| formula | symmetry | functional | result |
|---|---|---|---|
| Mo | - | DFT (r2SCAN) | density of states within about 0.2 eV of the Fermi level 0.572 states/eV per atom; mean Fermi velocity 8.193 10⁵ m/s |
| Pd3Ni3Mn2N2 | #99 | DFT (PBE) | density of states within about 0.2 eV of the Fermi level 0.664 states/eV per atom; spin polarisation near the Fermi level -42.38 %; largest spin moment on one atom 4.188 μB |